When thermal ALD of TiSi on Si-terminated TiSi(210) (axes b < c < a) from TiCpCl3, then SiH3CH3 (doses: 10 Pa for 2 s then 100 Pa for 10 s, with 5 s purges) is calculated with a mean-field microkinetic model on RPBE//rev-vdW-DF2 (worse than guessing on published processes) (remark: this model missed its lab check; the model has no sink for the precursor's carbon, so any that stays limits growth; some by-products' volatility is assumed; no growth of TiSi; that may be false, as this functional puts deposition too far uphill), the net areal density of Si atoms added per cycle at 400 °C is 0.045 atoms/nm² and the net areal density of Ti atoms added per cycle at 400 °C is 0.022 atoms/nm².
We ran a mean-field microkinetic model on optB88-vdW//rev-vdW-DF2 (worse than guessing on published processes) on the Ti<sub>5</sub>Si<sub>3</sub> film grown by thermal ALD from sequential TiF<sub>4</sub> and SiH<sub>3</sub>CH<sub>3</sub> exposures, in that order, on Si/Ti-terminated Ti<sub>5</sub>Si<sub>3</sub>(0001) (doses: 10 Pa for 2 s then 100 Pa for 10 s, with 5 s purges) (remark: this model missed its lab check; saturation is unsure, as dense layers rebuild the surface; no growth of Ti5Si3, with solid TiC favoured; that may be false, as this functional puts deposition too far uphill; not yet steady) and found that its net areal density of Si atoms added per cycle at 200 °C is 0.00 atoms/nm² and its net areal density of Ti atoms added per cycle at 200 °C is 0.00 atoms/nm².